Computed values

Crystal & Symmetry & Theory & Remark & Result \\
\hline
TmTl(100) (Pm-3m)/SiS$_2$(010) (Ibam) interface & - & r2SCAN+rVV10 with HSE06 band edges & this method failed a lab check: a barrier's change between two metals on one substrate; 4f levels left out & electron barrier 1.65 eV; hole barrier 2.22 eV \\
GaAsSb (50% Sb)/GaAsSb (18.75% Sb) heterojunction, strained to GaAs$_{0.95}$Sb$_{0.05}$ (001) & - & HSE06 with spin–orbit coupling & - & electron barrier from the first layer into the second -0.227 eV; hole barrier from the first layer into the second 0.341 eV; computed first layer's gap 0.862 eV; computed second layer's gap 0.977 eV \\
YB$_6$(111) (Pm-3m)/Au(111) (Fm-3m) interface & - & r2SCAN+rVV10 & - & work of separation 2.08 J/m²; shortest distance across 2.32 Å; contact potential -0.970 eV \\
SrPd$_5$(10-10) (P6/mmm)/BaMoO$_4$(001) (I4$_1$/a) interface & - & r2SCAN+rVV10 with HSE06 band edges & this method failed a lab check: a barrier's change between two metals on one substrate & electron barrier 0.629 eV; hole barrier 4.90 eV \\
Mo(110) (Im-3m)/Hf$_3$Te$_2$(001) (I4/mmm) interface & - & r2SCAN+rVV10 & - & work of separation 1.65 J/m²; shortest distance across 2.72 Å; contact potential 0.690 eV \\
P4/mmm NbIr(110) on Fm-3m LaSe(100) & - & r2SCAN+rVV10 & - & work of separation 2.35 J/m²; shortest distance across 2.74 Å; contact potential 2.27 eV \\
Nb$_3$AsTe$_3$ & P6$_3$/m & r2SCAN & - & net magnetic moment 0.00 μB/atom \\
LaRh$_2$(100) (Fd-3m)/Cu(100) (Fm-3m) interface & - & r2SCAN+rVV10 & - & work of separation 2.80 J/m²; shortest distance across 2.39 Å; contact potential -0.623 eV \\
monolayer BN stacked on monolayer HfNCl & - & HSE06 with r2SCAN's spin-orbit shift & - & computed lower sheet's gap 3.37 eV; computed upper sheet's gap 5.65 eV \\
Immm CsO(010) on R-3c Al2O3(0001), fit 2 & - & r2SCAN+rVV10 & - & work of separation 1.53 J/m²; shortest distance across 1.80 Å; interface dipole -1.60 eV \\
P63/mmc Dy(10-10) on P-3m1 SrMg2Sb2(10-11) & - & r2SCAN+rVV10 & this method failed a lab check: work of separation & work of separation 1.23 J/m² \\
Zn0.125Cd0.875Te/Cd0.4375Mg0.5625S0.125Te0.875 on Zn0.25Cd0.75Te(001) & - & HSE06 with spin–orbit coupling & - & electron barrier from the first layer into the second 0.242 eV; hole barrier from the first layer into the second 0.442 eV; computed first layer's gap 1.30 eV; computed second layer's gap 1.99 eV \\
RbSmS$_2$(0001) (R-3m) deposited on Mg$_3$Nb$_6$O$_{11}$(10-10) (P-3m1) & - & r2SCAN+rVV10 with HSE06 band edges & 4f levels left out & valence offset (film less substrate) 0.508 eV; conduction offset (film less substrate) 2.42 eV \\
Ir$_3$Si(110) (I4/mcm)/Bi$_2$Se$_3$O$_{10}$(100) (C2/c) interface & - & r2SCAN+rVV10 with HSE06 band edges & this method failed a lab check: a barrier's change between two metals on one substrate & electron barrier 2.16 eV; hole barrier 2.53 eV \\
magnesium chromate(VI) & Cmcm & HSE06 & - & computed band gap 3.79 eV \\
1L-PbI$_2$ supported on Ag(110) & - & r2SCAN+rVV10 & - & unrelaxed work of separation 0.426 J/m²; spacing 2.59 Å; work function of the contact 4.20 eV; change of vacuum level on adding the sheet -0.334 eV \\